Simulation summary

Mg2CdZnO4 [I-42m]
functional: diffusion Monte Carlo on cohesion (with LDA's fixed nodes, against r²SCAN)
DMC correction to E_coh: -0.05 eV per atom